Calculated properties

## Tl2ThF6 (P-62m), element: F
PET-MAD, harmonic, on a structure that the potential relaxed and DFT didn't results
single-axis rms vibrational amplitude of fluorine at 298 K with a machine learning interatomic potential: 0.144 Å